Q: What does r²SCAN give for Sc3Pd4Al2 in P-3m1?
A: The worst-axis resistivity scaling figure of merit ρ_0 × λ is 27.4 ×10⁻¹⁶ Ω m².

Q: What does r²SCAN give for Mg4Cu3 in I4/mmm?
A: The worst-axis resistivity scaling figure of merit ρ_0 × λ is 11.9 ×10⁻¹⁶ Ω m².

Task: estimate the r²SCAN result for ZrNiCu in Cmcm.
Answer: worst-axis resistivity scaling figure of merit ρ_0 × λ 16.7 ×10⁻¹⁶ Ω m²

Q: What does r²SCAN give for Mg8Ni2Ir in C2/m?
A: The worst-axis resistivity scaling figure of merit ρ_0 × λ is 19.4 ×10⁻¹⁶ Ω m².

Task: estimate the r2SCAN+U result for Ba2YCr3O8 in P4/mmm.
Answer: worst-axis resistivity scaling figure of merit ρ_0 × λ 702 ×10⁻¹⁶ Ω m² and current spin polarization 43 %

Task: estimate the r²SCAN result for La2IrSi3 in Fmmm.
Answer: worst-axis resistivity scaling figure of merit ρ_0 × λ 54.8 ×10⁻¹⁶ Ω m²

Task: estimate the r²SCAN result for SrPdAgAs2 in P4/nmm.
Answer: worst-axis resistivity scaling figure of merit ρ_0 × λ 50.0 ×10⁻¹⁶ Ω m²

Q: What does r2SCAN+rVV10 give for Ba2Cd in I4/mmm?
A: The worst-axis resistivity scaling figure of merit ρ_0 × λ is 23.7 ×10⁻¹⁶ Ω m².

Q: What does r²SCAN give for Pd4Au3Ga in I4/mmm?
A: The worst-axis resistivity scaling figure of merit ρ_0 × λ is 24.7 ×10⁻¹⁶ Ω m².

Q: What does r²SCAN give for Ca2Pd6Ge in R-3m?
A: The worst-axis resistivity scaling figure of merit ρ_0 × λ is 26.9 ×10⁻¹⁶ Ω m².

Task: estimate the r²SCAN result for Sc4InAlN2 in P-6m2.
Answer: worst-axis resistivity scaling figure of merit ρ_0 × λ 137 ×10⁻¹⁶ Ω m²

Task: estimate the r²SCAN result for Ti3Si in Cmcm.
Answer: worst-axis resistivity scaling figure of merit ρ_0 × λ 46.8 ×10⁻¹⁶ Ω m²